CH3OH(a) → CH3O(a) + H(a) on IrAl(110)-Al/Ir was studied in r²SCAN+rVV10//rev-vdW-DF2 (remark: not checked against measurements), where its reaction energy E_rxn, non-interacting separate adsorbates equals -0.80 eV.
the reaction Al(CH3)2BrCl* + TiBr3* → Ti(CH3)Br3* + Al(CH3)BrCl* on Al-terminated Al3Ti(110) was studied in optB88-vdW//rev-vdW-DF2 (remark: this method puts whole depositions too far uphill; the program warned about an electronic state), where its reaction energy E_rxn, non-interacting separate adsorbates equals -0.45 eV.
Within optB88-vdW//rev-vdW-DF2, cyclo[CH(SiCl)CHCHCHCH]* → cyclo[CH(Si)CHCHCHCH]* + Cl* on Si-terminated PtSi(011) (b < a < c) (remark: not checked against measurements) is found to have a reaction energy E_rxn, non-interacting separate adsorbates of -0.08 eV.
The etch step (*N)2SiF2 + HF(g) + MeOH(g) → (*N)SiF3 + *NH + CH3OH(g) (HF breaking the Si-N back bond, with MeOH as the proton's relay; once the site has reacted with 1 HF; the site also has a dative bond to *NH2) on β-Si3N4(0001) with 6.0 × 10¹⁴ NH2/cm² and 6.0 × 10¹⁴ NH/cm² (in-plane cell area of 1.50 nm²) was studied in RPBE//r²SCAN+rVV10 (remark: not checked against measurements), where its ΔE_rxn with reactants and products at infinite separation equals 0.36 eV and its energy change on forming the adsorbed products from the separated reactants equals 0.29 eV.
HCN* -> CH* + N* on RhSi(011) with the MnP structure, Si-terminated, in the b < a < c setting was studied in RPBE//rev-vdW-DF2 (remark: not checked against measurements), where its reaction energy E_rxn, non-interacting separate adsorbates equals 1.39 eV.
The reaction [C5H6O2]H* + RuCp2 → [C5H6O2]Ru(C5H5)* + CpH (RuCp2 = bis(cyclopentadienyl)ruthenium) at a full inhibitor layer of acetylacetone (enol) (bound by Hacac → C5H7O2* + ½ H2; 2.5 per nm²), less one molecule per cell, on pristine Ru(0001) (supercell area of 1.57 nm²) was studied in r²SCAN+rVV10 (remark: not checked against measurements), where its reaction energy between isolated reactants and isolated products equals -0.05 eV.
Within rev-vdW-DF2//r²SCAN+rVV10, the reaction SiMe2(nBu)(NMe2) → SiMe2(nBu)* + NMe2* (SiMe2(nBu)(NMe2) = butyl(dimethylamino)dimethylsilane) on bare Cu(111) (1.48 nm² cell) (remark: not checked against measurements) is found to have an adsorbed-product state energy with respect to the isolated reactants of -0.28 eV.
CCHCC* → CHC* + C2* on W(110) was studied in rev-vdW-DF2 (remark: not checked against measurements), where its reaction energy E_rxn, non-interacting separate adsorbates equals -1.31 eV.
Within HSE06-D3(BJ)//r²SCAN+rVV10, the reaction O-H* + HfCp(OMe)3 → O-Hf(C5H5)(OMe)2* + MeOH (HfCp(OMe)3 = (cyclopentadienyl)trimethoxohafnium) on amorphous SiO2 film surface with an areal OH density of 4.1/nm² (supercell area of 1.45 nm²) (remark: not checked against measurements; one patch of a glass that a learned potential made; the slab has a lower form) is found to have an adsorbed-product state energy with respect to the isolated reactants of -1.81 eV, a reaction energy between isolated reactants and isolated products of -1.31 eV and a byproduct desorption energy, E_des of 0.51 eV.
The reaction SiH3(g) + Cl* → SiH3Cl(g) (abstraction by a radical) at a surface Si atom that is rebonded to a step on Cl-covered Si(001)-2×1 with rebonded SB steps (4.73 nm² cell) was studied in HSE06-D3(BJ)//r²SCAN+rVV10 with a CCSD(T) cluster correction (remark: not checked against measurements), where its energy of the separated products relative to the separated reactants equals -0.55 eV, its pre-desorption reaction energy, from separated reactants to adsorbed products equals -0.96 eV and its E_des (product) equals 0.41 eV.
the dissociation of adsorbed NH2N into adsorbed NH2 and N on Rh(111) was studied in RPBE//rev-vdW-DF2 (remark: not checked against measurements), where its reaction energy E_rxn, non-interacting separate adsorbates equals -0.89 eV.
the reaction CH3C(O)CC(CH3)O* → CH3CCC(CH3)O* + O* on Al-terminated RuAl(100) was studied in rev-vdW-DF2 (remark: not checked against measurements), where its reaction energy E_rxn, non-interacting separate adsorbates equals 0.40 eV.